Computed values

When AlMe2Cl adsorbed on Ru(0001), with a quarter layer of O in hcp hollows (2×2) (adsorbed without dissociation, 0.99/nm²) is calculated with r2SCAN+rVV10 (remark: not checked against measurements), the binding energy relative to ½ (Me2AlCl)2 in the gas phase (negative = more stable than the free molecule) is -1.62 eV.

When P at the Σ5 (210)[001] symmetric tilt grain boundary in fcc Cu (one solute atom per 0.86 nm²) is calculated with PBEsol (remark: only its sign in r2SCAN was checked against measurements), the change in Griffith work of interfacial separation per solute atom (Rice-Wang, negative if embrittling), solute at the energetically preferred site on either fracture surface is -0.57 eV.